When the (010) monoclinic Au-Ag-In compound Au₆Ag₂In surface [C2/m] (4.2 Å thick film) is calculated with PBEsol (remark: doubtful), the near-Fermi-level density of states (DOS, window half-width ≈ 0.2 eV) is 0.299 states/eV per atom. When the (10-10) surface of Ba2CuZn [P63/mmc] (3.9 Å film) is calculated with PBEsol (remark: doubtful: the k-mesh, or the interpolation on it, may be too coarse), the near-Fermi-level density of states (DOS, window half-width ≈ 0.2 eV) is 1.278 states/eV per atom.